Simulation summary

monoclinic BiGaSr₄ (#15), Ge at the Bi position (Ge_Bi), substituted fraction x = 1/4 by PBEsol => density of states within about 0.4 eV of the Fermi level 0.771 states/eV per atom